## cubic AlCr [Pm-3m]
PBEsol+DMFT results
remark: not the ground state
largest paramagnetic-state d-shell local moment at long times: 2.804 Bohr magnetons
largest instantaneous d-shell magnetic moment: 3.216 Bohr magnetons

## cubic TlY₃ [Pm-3m], (111) biaxial strain, ε = -0.75%
SevenNet-0 (machine-learned potential) results
atomic volume: 29.0 Å³ per atom

## trigonal Ni₃Pt₂Si₄ [P3m1]
PET-OMat-S (machine-learned potential) results
minimum optical phonon frequency ω_min at the Γ point (imaginary modes negative): 58.61 cm⁻¹

## orthorhombic lanthanum tantalate [Pbca], (001) biaxial strain, ε = +1.2%
HSE results
d_max from Ta to its first coordination shell: 2.089 angstrom
perpendicular strain ε⊥ along the (001) normal: -1.248 %

## rhombohedral F₁₂MnSnTl₄ [R-3m], under 8 GPa pressure
GGA-PBEsol results
a-axis lattice constant: 5.644 angstrom
lattice parameter c: 27.51 angstrom
calculated density: 8.002 g/cm^3
mean nearest-neighbour (NN) spacing: 2.090 angstrom
shortest F nearest-neighbour distance: 1.813 angstrom
d_max from F to its first coordination shell: 1.971 angstrom

## orthorhombic AgCsSe₂Zn [Cmme]
r²SCAN results
calculated density: 5.235 g/cm^3
mean nearest-neighbour (NN) spacing: 2.735 angstrom
a-axis lattice constant: 6.179 angstrom
lattice parameter b: 14.24 angstrom
lattice parameter c: 6.690 angstrom
avg. NN distance at the Ag site (2 neighbors): 2.486 angstrom

## Cr7Sn [Pm-3]
LDA results
remark: without LO-TO splitting
maximum zone-center phonon frequency (no LO-TO splitting): 305 cm⁻¹

## tetragonal ordered SnSe₀.₈Te₀.₂ [I4/mmm]
GGA-PBEsol results
atomic volume: 27.3 Å³ per atom

## tetragonal MnNi₅P [P4/mmm]
GGA-PBEsol results
magnetization M: 0.60 μB/atom

## tetragonal potassium hexabromoplatinate(IV) [P4/mnc], +2.25% biaxial strain in (001), no Poisson relaxation
GGA-PBEsol results
strain energy per atom: 2.182 meV atom⁻¹
average in-plane normal stress (+ tensile, − compressive): 0.563 GPa

## monoclinic ordered In₀.₅Ga₀.₅P₀.₅As₀.₂₅Sb₀.₂₅ [C2]
r²SCAN results
calculated direct gap Eg,dir: 0.567 eV

## MgGeTeO6 [P312]
r²SCAN results
ΔEf: -1.85 eV atom⁻¹

## tetragonal Cu₃NbV₂ [P4/mmm], same cell size and shape as V₂NbIr₃
r²SCAN results
elastic stiffness coefficient c33: 170.8 GPa
elastic stiffness coefficient c44: 85.75 GPa
isotropic Poisson ratio (VRH): 0.335
polycrystalline longitudinal sound velocity: 4.967 km/s
isotropic aggregate VS: 2.472 km/s
elastic Debye temperature θD: 339.8 K

## monoclinic C₄H₇BrINTe₂ [Cc], under uniaxial strain of +2% in the [001] direction
PET-OMat-S (machine-learned potential) results
atomic volume: 18.7 Å³ per atom

## Fe2Co3PtNi2 [Cmmm]
LDA results
isotropic Poisson ratio (VRH): 0.299
polycrystalline longitudinal sound velocity: 5.987 km/s
isotropic aggregate VS: 3.207 km/s
elastic Debye temperature θD: 481.2 K

## trigonal Ga₂LuO₆Sc [P-3]
MACE-MPA-0 (machine-learned potential) results
atomic volume: 11.6 Å³ per atom

## trigonal C₂Hf₃ScTe₂ [P-3m1], P-3m1-type order, 17% pairs of dissimilar atoms
PET-MAD-S 1.6 (machine-learned potential) results
G_Hill: 99.13 GPa
VRH-averaged elastic modulus E: 236.6 GPa
maximum zone-centre vibrational frequency of the computational cell: 540.2 cm⁻¹
E − E(P3m1 ordering): 0.493 meV atom⁻¹
isotropic Poisson ratio (VRH): 0.194
polycrystalline longitudinal sound velocity: 5.069 km/s

## rhombohedral Hf₂S₆V [R-3], under 2 GPa pressure
rev-vdW-DF2 results
reflectivity R(λ = 589 nm): 37.52 %
refractive index at 589 nm: 2.926
refractive index at 193 nm: 2.244
k at 193 nm: 1.604

## layered perovskite calcium pyroniobate [P2₁]
r²SCAN results
calculated band gap Eg: 3.60 eV
expt.: Ca2Nb2O7 (phase not stated): band gap 4.3 eV (powder)

## trigonal ordered Mg₀.₁₂₅Hg₀.₈₇₅S₀.₆₂₅Se₀.₃₇₅ [P3m1]
GGA-PBEsol results
ΔEf: -0.31 eV atom⁻¹

## tetragonal Bi₂Cs₂SSc₂ [I4/mmm]
r²SCAN-L results
remark: doubtful: it includes the strain energy of another functional's geometry
ΔEf: -1.08 eV atom⁻¹

## monoclinic HgPb₅S₆ [C2/m], (001) biaxial strain, ε = +0.8%
HSE results
d_max from Pb to its first coordination shell: 3.177 angstrom
perpendicular strain ε⊥ along the (001) normal: -0.822 %

## orthorhombic CoMn₂Pb₃ [Cmmm], same cell size and shape as Mn₂CoSn₃
GGA-PBEsol results
calculated band gap Eg: 0.00 eV

## tetragonal As₃Gd₂Ir₄Mn [P-4m2]
GGA-PBEsol results
atomic volume: 17.2 Å³ per atom